Pu3O5N [No. 15] | r2SCAN | average volume per atom: 12.9 Å³ per atom